evGW0@r2SCAN gives sodium hydrosulfide (NaHS) in I4/m, no. 87 (under biaxial strain of +1.2% in the (001) plane) a computed electronic band gap of 5.35 eV.
r2SCAN predicts that Li2ReBr6 in R-3, no. 148 (remark: not the ground state) has a computed electronic band gap of 1.89 eV.
RS-DDH gives BeInAlSeS3 in P1, no. 1 a computed electronic band gap of 3.35 eV.
rev-vdW-DF2 predicts that MgCd4S5 in R3m, no. 160 (under biaxial strain of -3.6% in the (11-20) plane) has a computed electronic band gap of 1.16 eV.